crystal & system & functional & remark & result \\
\hline
the gas-phase addition W((CH3)3CN)2(N(CH3)2)2 + NH3 → W((CH3)3CNH)((CH3)3CN)(N(CH3)2)2(NH2) & - & ωB97M-V//ωB97X-D3(BJ) & not checked against measurements & activation enthalpy at 298 K (from separated reactants, singlet path) 81.5 kJ/mol \\
gas-phase formation of WH(CH3)5 and BH2CH3 from W(CH3)6 and BH3 via ligand exchange & - & ωB97M-V//ωB97X-D3(BJ) (ωB97X-V for some structures) & not checked against measurements & activation enthalpy at 298 K (from separated reactants, singlet path) -7.4 kJ/mol \\
the gas-phase protolysis Mo(NH2)2Cl3 + NH3 → Mo(NH2)3Cl2 + HCl & - & r2SCAN-D4//ωB97X-D3(BJ) & the same calculation in ωB97M-V missed its lab check on activation energies; the saddle lies below the separated products & activation enthalpy at 298 K (from separated reactants, doublet path) -3.0 kJ/mol \\
gas-phase protolysis Ru(MeCp)2 + N2H4 → Ru(NH2NH)(MeCp) + MeCpH & MeCpH: 1-methylcyclopentadiene & PW6B95-D3(BJ)//ωB97X-D3(BJ) & the same calculation in ωB97M-V missed its lab check on activation energies; the saddle lies below the separated products; part of the path wasn't followed, so the barrier may be higher & activation enthalpy at 298 K (from separated reactants, singlet path) 199.6 kJ/mol \\
gas-phase protolysis InCp + CH3C(O)OH → In(CH3C(O)O) + CpH & - & PBE0-D3(BJ)//ωB97X-D3(BJ) & the same calculation in ωB97M-V missed its lab check on activation energies & activation enthalpy at 298 K (from separated reactants, singlet path) 39.3 kJ/mol \\
the gas-phase ligand exchange SiHCl3 + In(CH3)3 → SiHCl2CH3 + In(CH3)2Cl & - & ωB97M-V//ωB97X-D3(BJ) & not checked against measurements & activation enthalpy at 298 K (from separated reactants, singlet path) 73.4 kJ/mol \\
gas-phase proton-transfer reaction GeCl4 + HN(CH3)2 → GeCl3N(CH3)2 + HCl & - & ωB97M-V//ωB97X-D3(BJ) & this method missed its lab check on activation energies; the saddle lies below the separated products & activation enthalpy at 298 K (from separated reactants, singlet path) 22.6 kJ/mol \\
gas-phase addition MoO2(acac)2 + SiH2Cl2 → MoO(SiH2ClO)(acac)2Cl & acac: acetylacetonate & PBE0-D3(BJ)//ωB97X-D3(BJ) & not checked against measurements; part of the path wasn't followed, so the barrier may be higher & activation enthalpy at 298 K (from separated reactants, singlet path) 46.2 kJ/mol \\
the gas-phase oxidative addition RuCl2(CO)2 + CH3OH → RuH(CH3O)Cl2(CO)2 & - & PW6B95-D3(BJ)//ωB97X-D3(BJ) & the same calculation in ωB97M-V missed its lab check on activation energies & activation enthalpy at 298 K (from separated reactants, singlet path) 129.5 kJ/mol \\
gas-phase abstraction Al(CH3CH(CH3)O)(CH3)2 + H → Al(CH3CH(CH3)O)(CH2)(CH3) + H2 & - & CCSD(T)//ωB97X-D3(BJ) & the same calculation in ωB97M-V missed its lab check on activation energies & activation enthalpy at 298 K (from separated reactants, doublet path) 30.4 kJ/mol \\
the gas-phase silylation SiH3N(CH3)2 + Si2Cl6 → CH3N(CH3)SiH2SiCl3 + SiHCl3 & - & PBE0-D3(BJ)//ωB97X-D3(BJ) & not checked against measurements & activation enthalpy at 298 K (from separated reactants, singlet path) 181.5 kJ/mol \\
gas-phase formation of WH3Cl3 and SiH3Cl from WH2Cl4 and SiH4 via ligand exchange & - & r2SCAN-D4//ωB97X-D3(BJ) & not checked against measurements; a lower saddle may exist & activation enthalpy at 298 K (from separated reactants, singlet path) 32.1 kJ/mol \\
the gas-phase protolysis RuO(OH)2F2 + H2O → RuO(OH)3F + HF & - & PBE0-D3(BJ)//ωB97X-D3(BJ) & the same calculation in ωB97M-V missed its lab check on activation energies & activation enthalpy at 298 K (from separated reactants, singlet path) 16.9 kJ/mol \\
gas-phase ligand-exchange reaction IrCl3 + SiH3N(CH3)2 → Ir(N(CH3)2)Cl2 + SiH3Cl & - & CCSD(T)//ωB97X-D3(BJ) & not checked against measurements; strong spin-orbit coupling is left out; its basis overbinds saddles with such heavy atoms, so the barrier is probably too low & activation enthalpy at 298 K (from separated reactants, singlet path) -66.7 kJ/mol \\
vapor-phase exchange reaction [Ir(hfac)(CO)2] + Al(CH3)3 → Ir(CH3)(CO)2 + [Al(hfac)(CH3)2] & hfac: hexafluoroacetylacetonate & PW6B95-D3(BJ)//ωB97X-D3(BJ) & not checked against measurements & activation enthalpy at 298 K (from separated reactants, singlet path) 8.8 kJ/mol \\
the gas-phase abstraction In(CH3)3 + NH2 → In(CH2)(CH3)2 + NH3 & - & CCSD(T)//ωB97X-D3(BJ) & the same calculation in ωB97M-V missed its lab check on activation energies; its basis overbinds saddles with such heavy atoms, so the barrier is probably too low & activation enthalpy at 298 K (from separated reactants, doublet path) 12.5 kJ/mol \\
gas-phase abstraction from Al(CH3)2Cl by atomic fluorine to form Al(CH2)(CH3)Cl and HF & - & PW6B95-D3(BJ)//ωB97X-D3(BJ) & the same calculation in ωB97M-V missed its lab check on activation energies; the saddle lies below the separated products & activation enthalpy at 298 K (from separated reactants, doublet path) -181.1 kJ/mol \\
gas-phase ligand exchange W((CH3)3CN)2(N(CH3)2)2 + SiH2Cl2 → W((CH3)3CN)2(N(CH3)2)Cl + SiH2ClN(CH3)2 & - & ωB97M-V//ωB97X-D3(BJ) & not checked against measurements & activation enthalpy at 298 K (from separated reactants, singlet path) 0.6 kJ/mol \\
gas-phase protolysis Rh(cod)Cp + HBr → Rh(cod)Br + CpH & cod: 1,5-cyclooctadiene & PBE0-D3(BJ)//ωB97X-D3(BJ) & the same calculation in ωB97M-V missed its lab check on activation energies; the saddle lies below the separated products & activation enthalpy at 298 K (from separated reactants, singlet path) 42.2 kJ/mol \\
gas-phase proton-transfer ligand exchange between MoO2F2 and (CH3)3CNH2 forming MoO2((CH3)3CNH)F + HF & - & PW6B95-D3(BJ)//ωB97X-D3(BJ) & the same calculation in ωB97M-V missed its lab check on activation energies & activation enthalpy at 298 K (from separated reactants, singlet path) 18.9 kJ/mol \\
gas-phase ligand transfer Sb(N(CH3)2)3 + BH3 -> SbH(N(CH3)2)2 + BH2N(CH3)2 & - & PBE0-D3(BJ)//ωB97X-D3(BJ) & not checked against measurements & activation enthalpy at 298 K (from separated reactants, singlet path) -119.9 kJ/mol \\
gas-phase oxidative addition NbCp(CO)3 + CH3OH → NbH(CH3O)Cp(CO)3 & - & ωB97M-V//ωB97X-D3(BJ) & this method missed its lab check on activation energies & activation enthalpy at 298 K (from separated reactants, singlet path) 40.3 kJ/mol \\
gas-phase abstraction from AlH(CH3)2 by atomic fluorine to form AlH(CH2)(CH3) and HF & - & r2SCAN-D4//ωB97X-D3(BJ) & the same calculation in ωB97M-V missed its lab check on activation energies; the saddle lies below the separated products & activation enthalpy at 298 K (from separated reactants, doublet path) -210.4 kJ/mol \\
gas-phase abstraction Co(Me-amd)2 + H → Co(CH3NC(CH3)NCH2)(Me-amd) + H2 & Me-amd: N,N'-dimethylacetamidinate & r2SCAN-D4//ωB97X-D3(BJ) & the same calculation in ωB97M-V missed its lab check on activation energies; spin-contaminated; part of the path wasn't followed, so the barrier may be higher & activation enthalpy at 298 K (from separated reactants, triplet path) -79.1 kJ/mol \\
gas-phase abstraction Ru(EtCp)2 + F → Ru(cyclo[C(CHCH3)CHCHCHCH])(EtCp) + HF & - & PW6B95-D3(BJ)//ωB97X-D3(BJ) & the same calculation in ωB97M-V missed its lab check on activation energies & activation enthalpy at 298 K (from separated reactants, doublet path) -135.6 kJ/mol \\
the gas-phase ligand exchange Rh(hfac)(CO)2 + Zn(C2H5)2 → Rh(C2H5)(CO)2 + Zn(C2H5)(hfac) & hfac: hexafluoroacetylacetonate & PBE0-D3(BJ)//ωB97X-D3(BJ) & not checked against measurements & activation enthalpy at 298 K (from separated reactants, singlet path) 12.4 kJ/mol \\
gas-phase abstraction from Al(CH3)2Cl by atomic bromine to form Al(CH2)(CH3)Cl and HBr & - & ωB97M-V//ωB97X-D3(BJ) & this method missed its lab check on activation energies; the saddle lies below the separated products & activation enthalpy at 298 K (from separated reactants, doublet path) 38.6 kJ/mol \\
gas-phase formation of MoH2(O)2 and SiH3Br from MoH(O)2Br and SiH4 via ligand exchange & - & r2SCAN-D4//ωB97X-D3(BJ) & not checked against measurements & activation enthalpy at 298 K (from separated reactants, singlet path) 79.0 kJ/mol \\